- VRuSb (I4mm): r2SCAN+rVV10 density 8.08 g/cm³, cohesive energy 4.91 eV/atom, states at Fermi level 0.788 per eV per atom
- NaTl2PO4 (P2_1/m): r²SCAN density 6.69 g/cm³, energy above competing phases 16 meV/atom, cohesive energy 4.38 eV/atom
- Ba2IrTaO6 (Fm-3m): r²SCAN density 9.24 g/cm³, energy above competing phases 15 meV/atom, cohesive energy 6.29 eV/atom
- MgAl2Te4 (R3m): vdW-DF3-opt2 density 4.49 g/cm³, energy above competing phases 80 meV/atom
- LaCuC (C2/m): r²SCAN density 6.29 g/cm³, cohesive energy 5.38 eV/atom, states at Fermi level 0.558 per eV per atom
- Mn5Si3-type Y5Si3: PBE density 4.45 g/cm³, energy above competing phases -43 meV/atom, cohesive energy 5.06 eV/atom, states at Fermi level 0.58 per eV per atom; vs experimental value: density = 4.514 g/cm³ (X-ray)
- NbRe47 (P-62m): r²SCAN density 20.69 g/cm³, energy above competing phases 33 meV/atom, states at Fermi level 0.74 per eV per atom
- indium oxychloride (Pmmn): r2SCAN+rVV10 density 4.75 g/cm³, energy above competing phases -5 meV/atom, cohesive energy 3.98 eV/atom; vs experimental value: density = 4.64 g/cm³